{"formula": "3C-SiC", "sg": "F-43m", "case": "Al on C's site, charge +3, 2 unpaired electrons, Al relaxed off the site, like an interstitial beside a vacancy, no free-carrier scattering", "xc": "r2SCAN + T-matrix and Boltzmann transport", "remark": "this method missed its lab check on dopants that give free carriers; the defect's scattering is probably a little low; leaves out scattering by the defect's spin or reorientation; may not be converged in the phonon mesh; rough, as it's largely extrapolated to long waves", "lattice thermal conductivity κL (300 K, 1e21 defects/cm³) [W/m-K]": 65.2}